Computed values

PBEsol at r2SCAN's lattice run on zinc blende GaP, complex formed by Zn at the Ga position and a H interstitial, charge state 0, C_3v symmetry finished: d(H–P) at the defect (64-atom host supercell, 1 k-point) = 1.429 Å